DFT results

* Br₃F in No. 36, pressure: 6 GPa: HSE06+D3 theoretical bandgap 2.3 eV
* V₂Ir₃Zn in No. 123, pressure: 3 GPa: DFT (PBEsol) N(E) within ~0.2 eV of EF 0.882 states/eV per atom